First-principles data

crystal  system  theory  remark  minimum energy thermochemically required for the reaction at 0 K [eV]
the gas-phase ion-pair formation e⁻ + GaCpMe2 → GaCpMe⁺ + CH3⁻ + e⁻  -  ωB97M-V//ωB97X-D3(BJ)  not checked against measurements  8.39
gas-phase dissociative ionization e⁻ + SiH(NMe2)3 → SiH(NMe2)2⁺ + NMe2 + 2 e⁻  -  B2GP-PLYP-D3(BJ)//ωB97X-D3(BJ)  not checked against measurements  9.44
gas-phase dissociative ionization e⁻ + ScCl2(SMe) → ScCl2 + SMe⁺ + 2 e⁻  -  ωB97M-V//ωB97X-D3(BJ)  not checked against measurements; unsure, as CCSD(T) disagrees  12.80
gas-phase dissociative electron attachment e⁻ + SnH(OMe) → SnH⁻ + OCH3  -  PBE0-D3(BJ)//ωB97X-D3(BJ)  not checked against measurements  1.89
electron-attachment-induced fragmentation of vapor-phase RuO₂H into RuO₂⁻ and neutral H  -  B2GP-PLYP-D3(BJ)//ωB97X-D3(BJ)  not checked against measurements  0.52
gas-phase reaction e + AuCl(CO) → CO⁺ + AuCl + 2e  -  r2SCAN-D4//ωB97X-D3(BJ)  not checked against measurements  16.56
the gas-phase dissociative ionization e⁻ + CHF2O → COF2⁺ + H + 2 e⁻  parent molecule: difluoromethoxy radical  PBE0-D3(BJ)//ωB97X-D3(BJ)  not checked against measurements  12.97
gas-phase dissociative electron attachment e⁻ + Co(acac)2 → Co(acac) + acac⁻  acac: acetylacetonato  B2GP-PLYP-D3(BJ)//ωB97X-D3(BJ)  not checked against measurements; spin-contaminated; an electronic state is unsure  2.33
gas-phase electron-impact dissociative ionization PtOF + e⁻ → O⁺ + PtF + 2e⁻  -  PBE0-D3(BJ)//ωB97X-D3(BJ)  not checked against measurements; a ground state's spin is unsure  18.22
CHCl + I⁻ channel of DEA to gaseous CHClI  -  ωB97M-V//ωB97X-D3(BJ)  not checked against measurements; a ground state's spin is unsure  -0.68
the gas-phase dissociative ionization e⁻ + ZrCl4(thf) → ZrCl3(thf) + Cl⁺ + 2 e⁻  thf: tetrahydrofuran  r2SCAN-D4//ωB97X-D3(BJ)  not checked against measurements  17.83
gas-phase dissociative ionization e⁻ + MoMeCl3 → MoCl3⁺ + CH3 + 2 e⁻  -  PBE0-D3(BJ)//ωB97X-D3(BJ)  not checked against measurements  11.24
the gas-phase dissociative electron attachment e⁻ + MoO2(acac)2 → MoO(acac)2 + O⁻  acac: acetylacetonato  B2GP-PLYP-D3(BJ)//ωB97X-D3(BJ)  not checked against measurements  4.36
the gas-phase ion-pair formation e⁻ + Se(CF3)Cl → SeCl⁻ + CF3⁺ + e⁻  -  r2SCAN-D4//ωB97X-D3(BJ)  not checked against measurements  9.15
the gas-phase dissociative ionization e⁻ + Hf(iPr)(OMe)3 → Hf(OMe)3⁺ + iPr + 2 e⁻  -  ωB97M-V//ωB97X-D3(BJ)  not checked against measurements  8.93
gas-phase reaction e + IrCl₂(OH) → OH⁺ + IrCl₂ + 2e  -  PBE0-D3(BJ)//ωB97X-D3(BJ)  not checked against measurements; a ground state's spin is unsure  15.53